Simulation summary

| Compound | Case | Theory | Remark | Result |
|---|---|---|---|---|
| O-site N dopant in amorphous InGaZnO (In/Ga/Zn = 3/1/1) | at an O site originally bonded to Ga at 1.86 Å, Zn at 2.06 Å, In at 2.34 Å, In at 2.48 Å | HSE06 (relaxed in HSE06) | a learned potential made the glass; not checked against measurements, and a related check on crystals missed; one site in one model | transition level below conduction band (+1/0) 0.07 eV; transition level below conduction band (0/-1) 0.59 eV; transition level above valence band (+1/-1) 2.03 eV; transition level above valence band (+1/0) 2.29 eV; transition level above valence band (0/-1) 1.77 eV |
| O-vacancy defect in a-In-Ga-Zn-O of metal composition In:Ga:Zn = 1:1:2 (atomic) | 162-atom sample no. 5 | HSE06 (relaxed in HSE06) | a learned potential made the glass; not checked against measurements; the RPA puts such levels lower in energy | transition level below conduction band (+2/0, between each charge's most stable site) 0.21 eV |
| O-site N dopant in amorphous InGaZnO (In/Ga/Zn = 2/2/1) | at an O site originally bonded to In at 2.12 Å, Zn at 2.13 Å, In at 2.19 Å, In at 2.25 Å | DFT-HSE06 | a learned potential made the glass; not checked against measurements, and a related check on crystals missed; a single hole may be bound too weakly; one site in one model | transition level below conduction band (+1/0) 0.51 eV; transition level below conduction band (0/-1) 1.14 eV; transition level above valence band (+1/0) 1.91 eV; transition level above valence band (0/-1) 1.27 eV |
| Cl on O's site in amorphous In-Zn oxide (In:Zn = 1:2) | mean over sites | DD-PBE0 | a learned potential made the glass; not checked against measurements; some of its traps are shallow in r2SCAN, and may ionise in a larger cell | transition level below conduction band (+1/-1) -0.61 eV |
| interstitial O in amorphous In-Ga oxide (In:Ga = 1:2) | at a site where it rests at charge 0 as a peroxide ion, with O bonded to Ga at 1.95 Å, In at 2.20 Å, and O bonded to Ga at 2.02 Å, In at 2.17 Å | DFT-HSE06 | a learned potential made the glass; not checked against measurements, and a related check on crystals missed; the RPA puts such levels lower in energy; one site in one model | transition level below conduction band (0/-2) 1.03 eV |
| an O vacancy in amorphous In-Zn oxide (In:Zn = 2:1) | mean over samples | HISS | a learned potential made the glass; not checked against measurements; some of its traps are shallow in r2SCAN, and may ionise in a larger cell | transition level below conduction band (+2/0, between each charge's most stable site) -0.29 eV |
| N on O's site in amorphous In-Ga-Zn oxide (In:Ga:Zn = 1:2:1) | at an O site originally bonded to Ga at 1.95 Å, Ga at 1.98 Å, Zn at 2.03 Å, In at 2.16 Å | DFT-HSE06 | a learned potential made the glass; not checked against measurements, and a related check on crystals missed; a single hole may be bound too weakly; one site in one model | transition level below conduction band (+1/0) 0.46 eV; transition level below conduction band (0/-1) 1.49 eV; transition level above valence band (+1/0) 2.35 eV; transition level above valence band (0/-1) 1.32 eV |
| amorphous indium gallium oxide (2:1 In:Ga) with one O replaced by N | at an O site originally bonded to In at 2.08 Å, In at 2.14 Å, In at 2.15 Å, In at 2.40 Å | HISS | a learned potential made the glass; not checked against measurements, and a related check on crystals missed; one site in one model | transition level below conduction band (+1/-1) 1.41 eV; transition level above valence band (+1/-1) 2.09 eV |
| N on O's site in amorphous In2O3 | at an O site originally bonded to In at 2.12 Å, In at 2.12 Å, In at 2.18 Å, In at 2.25 Å | DFT-r2SCAN | a learned potential made the glass; not checked against measurements, and a related check on crystals missed; a single hole may be bound too weakly; one site in one model | transition level below conduction band (+1/0) 0.31 eV; transition level below conduction band (0/-1) 0.72 eV; transition level above valence band (+1/0) 0.75 eV; transition level above valence band (0/-1) 0.33 eV |
| an interstitial O2 molecule in amorphous In-Zn oxide (In:Zn = 1:1) | at a site beside a void where it rests at charge 0 as a triplet O2 molecule, with O bonded to In at 2.60 Å, and O bonded to Zn at 2.29 Å, Zn at 2.40 Å | DD-PBE0 | a learned potential made the glass; not checked against measurements, and a related check on crystals missed; one site in one model; includes a lasting rearrangement of the glass | transition level below conduction band (0/-1) 1.18 eV; transition level below conduction band (-1/-2) 0.32 eV |
| interstitial O in amorphous In-Ga oxide (In:Ga = 1:5) | at a site where it rests at charge 0 as a peroxide ion, with O bonded to Ga at 1.85 Å, Ga at 2.34 Å, and O bonded to Ga at 1.96 Å, In at 2.18 Å | HISS | a learned potential made the glass; not checked against measurements, and a related check on crystals missed; a single hole may be bound too weakly; one site in one model; includes a lasting rearrangement of the glass | transition level below conduction band (0/-1) 1.61 eV; transition level below conduction band (-1/-2) 2.33 eV; transition level above valence band (0/-1) 2.66 eV; transition level above valence band (-1/-2) 1.94 eV |
| interstitial H in amorphous InGaZnO4 of low density (5.53 g/cm³) | 168-atom sample no. 6 | HISS | a learned potential made the glass; not checked against measurements | transition level below conduction band (+1/-1, between each charge's most stable site, counting only the hydride at -1) -0.43 eV; transition level below conduction band (+1/-1, between each charge's most stable site) -0.16 eV |